Calculated properties

r2SCAN+rVV10 on rescaled rev-vdW-DF2 geometries gives Zr_Ru in Ru(10-10) (site depth 3.0 Å) (remark: the same calculation in rev-vdW-DF2 missed its lab check on pure metals) a substitution energy (Zr taken from solid Zr, Ru returned to solid Ru) of -0.72 eV and a segregation energy (from the like site 4.6 Å deep, negative if this site is favored) of -0.28 eV.
rev-vdW-DF2 predicts that Nb_Mo in MoSi2(112) (tetragonal, Si-terminated, site depth 3.1 Å) (remark: this method missed its lab check on pure metals) has a substitution energy (Nb taken from solid Nb, Mo returned to solid Mo) of 0.18 eV and a segregation energy (from the like site 5.0 Å deep, negative if this site is favored) of -0.07 eV.
RPBE on rescaled rev-vdW-DF2 geometries gives Hf substituting for one Co atom in the top layer of Co/Si-terminated CoSi2(110) (Hf does not stay on-site when relaxed) (remark: the same calculation in rev-vdW-DF2 missed its lab check on pure metals) a substitution energy (Hf taken from solid Hf, Co returned to ferromagnetic solid Co) of 0.47 eV and a segregation energy (from the like site 3.8 Å deep, negative if this site is favored) of -1.72 eV.
RPBE on r2SCAN geometries gives an Pt atom occupying an Ru site in amorphous Ru72B28 (site-averaged) (remark: not checked against measurements; a learned potential made the glass) a substitution energy (against bulk Pt and bulk Ru) of 0.04 eV.
BEEF-vdW on rescaled rev-vdW-DF2 geometries predicts that Sn in place of one Si atom 0.3 Å below the Si-terminated C49-TiSi2(021) surface (axes a < c < b) (remark: the same calculation in rev-vdW-DF2 missed its lab check on pure metals; the real surface would probably be partly covered by its own adatoms) has a substitution energy (Sn taken from solid α-Sn, Si returned to solid Si) of -0.46 eV and a segregation energy (from the like site 5.1 Å deep, negative if this site is favored) of -1.91 eV.
r2SCAN+rVV10 on rescaled rev-vdW-DF2 geometries gives Mn_Mo in Mo(111) (site depth 5.2 Å) (remark: the same calculation in rev-vdW-DF2 missed its lab check on pure metals) a substitution energy (Mn taken from a free Mn atom, Mo returned to solid Mo) of -2.79 eV.
r2SCAN+rVV10 on rescaled rev-vdW-DF2 geometries gives Mg substituting for one Si atom in the top layer of Si/Ti-terminated TiSi(210) (lattice parameters b < c < a) (remark: the same calculation in rev-vdW-DF2 missed its lab check on pure metals) a substitution energy (Mg taken from solid Mg, Si returned to solid Si) of 2.22 eV and a segregation energy (from the like site 5.0 Å deep, negative if this site is favored) of -0.57 eV.
DFT (r2SCAN) gives an Pt atom occupying an W site in amorphous WSi2 (site-averaged) (remark: not checked against measurements; a learned potential made the glass) a substitution energy (against bulk Pt and bulk W) of -0.40 eV.
RPBE on r2SCAN geometries predicts that an K atom occupying an Ti site in amorphous Ti42Si8N50 (site-averaged) (remark: not checked against measurements; a learned potential made the glass) has a substitution energy (against bulk K and bulk Ti) of 3.36 eV.
rev-vdW-DF2 gives substitutional Pd at the Al site 4.4 Å below the Al/Ir-terminated IrAl(110) surface (remark: this method missed its lab check on pure metals) a substitution energy (Pd taken from solid Pd, Al returned to solid Al) of 3.07 eV.
r2SCAN+rVV10 on rescaled rev-vdW-DF2 geometries gives Mn_Cu in Cu(100) (site depth 1.8 Å) (remark: the same calculation in rev-vdW-DF2 missed its lab check on pure metals) a substitution energy (Mn taken from a free Mn atom, Cu returned to solid Cu) of -3.41 eV and a segregation energy (from the like site 5.4 Å deep, negative if this site is favored) of -0.05 eV.
RPBE on rescaled rev-vdW-DF2 geometries predicts that Pd_Rh in Rh(111) (site depth 2.2 Å) (remark: the same calculation in rev-vdW-DF2 missed its lab check on pure metals) has a substitution energy (Pd taken from solid Pd, Rh returned to solid Rh) of 0.33 eV and a segregation energy (from the like site 4.3 Å deep, negative if this site is favored) of 0.01 eV.
PBEsol on r2SCAN geometries gives Y on Nb's site in amorphous NbN (mean over sites) (remark: not checked against measurements; a learned potential made the glass) a substitution energy (against bulk Y and bulk Nb) of -0.52 eV.
PBEsol on r2SCAN geometries predicts that W on Ta's site in amorphous Ta39Al14N47 (mean over sites) (remark: not checked against measurements; a learned potential made the glass) has a substitution energy (against bulk W and bulk Ta) of 1.48 eV.
DFT (r2SCAN) predicts that an Zr atom occupying an Ta site in amorphous Ta39Al14N47 (site-averaged) (remark: not checked against measurements; a learned potential made the glass) has a substitution energy (against bulk Zr and bulk Ta) of -0.99 eV.
RPBE on r2SCAN geometries predicts that an La atom occupying an Zr site in amorphous Ru50Zr50 (site-averaged) (remark: not checked against measurements; a learned potential made the glass; only 1 site gave a value) has a substitution energy (against bulk La and bulk Zr) of 1.09 eV.
BEEF-vdW on rescaled rev-vdW-DF2 geometries predicts that Rh substituting for one Al atom at a depth of 1.1 Å in Al-terminated Al3Ti(110) (remark: the same calculation in rev-vdW-DF2 missed its lab check on pure metals) has a substitution energy (Rh taken from solid Rh, Al returned to solid Al) of -0.39 eV and a segregation energy (from the like site 4.0 Å deep, negative if this site is favored) of -0.85 eV.
PBEsol on r2SCAN geometries gives an Mg atom occupying an Ru site in amorphous Ru50Ti50 (site-averaged) (remark: not checked against measurements; a learned potential made the glass) a substitution energy (against bulk Mg and bulk Ru) of 0.99 eV.
BEEF-vdW on rescaled rev-vdW-DF2 geometries gives Ru in place of one Ti atom 0.2 Å below the TiN(100) surface (remark: the same calculation in rev-vdW-DF2 missed its lab check on pure metals) a substitution energy (Ru taken from solid Ru, Ti returned to solid Ti) of 4.49 eV and a segregation energy (from the like site 4.2 Å deep, negative if this site is favored) of -0.62 eV.
r2SCAN+rVV10 on rescaled rev-vdW-DF2 geometries gives Zn in place of one N atom 0.8 Å below the N-terminated ε-TaN(10-11) surface (Zn relaxes off the site) (remark: the same calculation in rev-vdW-DF2 missed its lab check on pure metals) a substitution energy (Zn taken from solid Zn, N returned to gaseous NH3 minus 3/2 H2) of 1.64 eV and a segregation energy (from the like site 4.8 Å deep, negative if this site is favored) of -6.10 eV.
RPBE on rescaled rev-vdW-DF2 geometries gives the Ir_Ni defect at a site 2.0 Å under the (111) surface of ferromagnetically ordered Ni (remark: the same calculation in rev-vdW-DF2 missed its lab check on pure metals) a substitution energy (Ir taken from solid Ir, Ni returned to ferromagnetic solid Ni) of 0.10 eV and a segregation energy (from the like site 4.0 Å deep, negative if this site is favored) of 0.05 eV.
RPBE on rescaled rev-vdW-DF2 geometries gives substitutional H at the Al site 4.3 Å below the Al/Rh-terminated RhAl(110) surface (H at the vacancy edge, cost of creating the vacancy included) (remark: the same calculation in rev-vdW-DF2 missed its lab check on pure metals) a substitution energy (H taken from gaseous ½ H2, Al returned to solid Al) of 2.80 eV.
DFT (r2SCAN) gives an Nb atom occupying an Ru site in amorphous Ru80P20 (site-averaged) (remark: not checked against measurements; a learned potential made the glass) a substitution energy (against bulk Nb and bulk Ru) of -1.25 eV.
RPBE on rescaled rev-vdW-DF2 geometries gives substitutional Nb at the Co site 3.0 Å below the Co/Si-terminated CoSi(100) surface (remark: the same calculation in rev-vdW-DF2 missed its lab check on pure metals; the clean slab may be magnetic) a substitution energy (Nb taken from solid Nb, Co returned to ferromagnetic solid Co) of 1.87 eV.
rev-vdW-DF2 predicts that Sn in place of one Si atom 1.6 Å below the Ni/Si-terminated NiSi(010) surface (axes b < a < c) (remark: this method missed its lab check on pure metals; metastable, as a structure with a displaced host atom lies lower) has a substitution energy (Sn taken from solid α-Sn, Si returned to solid Si) of 1.29 eV and a segregation energy (from the like site 5.0 Å deep, negative if this site is favored) of -0.01 eV.
RPBE on rescaled rev-vdW-DF2 geometries predicts that substitutional Ir at the Ni site 1.4 Å below the Al-terminated NiAl(100) surface (remark: the same calculation in rev-vdW-DF2 missed its lab check on pure metals; the clean slab may be magnetic) has a substitution energy (Ir taken from solid Ir, Ni returned to ferromagnetic solid Ni) of -0.62 eV.
BEEF-vdW on rescaled rev-vdW-DF2 geometries gives substitutional Sb at a top-layer Ru site of Al/Ru-terminated RuAl(110) (remark: the same calculation in rev-vdW-DF2 missed its lab check on pure metals) a substitution energy (Sb taken from gaseous SbH3 minus 3/2 H2, Ru returned to solid Ru) of -2.05 eV and a segregation energy (from the like site 4.2 Å deep, negative if this site is favored) of -2.48 eV.
BEEF-vdW on rescaled rev-vdW-DF2 geometries gives Rh substituting for one Al atom at a depth of 1.1 Å in Al-terminated Al3Ta(110) (remark: the same calculation in rev-vdW-DF2 missed its lab check on pure metals) a substitution energy (Rh taken from solid Rh, Al returned to solid Al) of -0.18 eV and a segregation energy (from the like site 4.0 Å deep, negative if this site is favored) of -0.91 eV.
DFT (r2SCAN) predicts that an Sn atom occupying an Ti site in amorphous Ti47N33O20 (site-averaged) (remark: not checked against measurements; a learned potential made the glass) has a substitution energy (against bulk Sn and bulk Ti) of 5.50 eV.
r2SCAN+rVV10 on rescaled rev-vdW-DF2 geometries predicts that Nb_W in WSi2(112) (tetragonal, Si-terminated, site depth 3.1 Å) (remark: the same calculation in rev-vdW-DF2 missed its lab check on pure metals) has a substitution energy (Nb taken from solid Nb, W returned to solid W) of -0.37 eV and a segregation energy (from the like site 5.1 Å deep, negative if this site is favored) of -0.07 eV.
DFT (r2SCAN) predicts that an Zr atom occupying an Ni site in amorphous Ni50Ta50 (site-averaged) (remark: not checked against measurements; a learned potential made the glass; only 2 sites gave a value) has a substitution energy (against bulk Zr and bulk Ni) of 1.29 eV.
PBEsol on r2SCAN geometries gives an Ga atom occupying an W site in amorphous Ni55W45 (site-averaged) (remark: not checked against measurements; a learned potential made the glass; only 1 site gave a value) a substitution energy (against bulk Ga and bulk W) of -0.24 eV.